DFT results

1. Au7IrSn8Zn8 (#111): DFT-r2SCAN volume per atom 20.7 Å^3/atom
2. Al3C3Dy (#187): r²SCAN+rVV10 volume per atom 12.4 Å^3/atom
3. O10Ru3Ti2 (#65): DFT-r2SCAN volume per atom 10.5 Å^3/atom
4. BiO7W2 (#139): r²SCAN+rVV10 volume per atom 12.0 Å^3/atom
5. Ce8BiTh3O24 (P3m1): DFT-r2SCAN volume per atom 13.8 Å^3/atom
6. cesium orthophosphate (Cs3PO4) (#198): DFT-r2SCAN volume per atom 22.0 Å^3/atom
7. CdO2Rb2 (#139): DFT-r2SCAN volume per atom 24.3 Å^3/atom
8. GeO4Ra2 (#62): DFT-r2SCAN volume per atom 18.1 Å^3/atom